HSE06 + SOC predicts that mobile holes (h⁺) in SrZnAsF (P4/nmm) has a Seebeck coefficient at 600 K (doping 1e+18 per cm³) of 637 μV/K, a Seebeck coefficient at 600 K (doping 1e+19 per cm³) of 440 μV/K, a Seebeck coefficient at 600 K (doping 1e+20 per cm³) of 253 μV/K and a Seebeck coefficient at 600 K (doping 1e+21 per cm³) of 92 μV/K.
r2SCAN predicts that V3GaN (Cmcm) has a percent change of axes for 1 percent of volume (a) of 0.27, a percent change of axes for 1 percent of volume (b) of 0.50 and a percent change of axes for 1 percent of volume (c) of 0.23.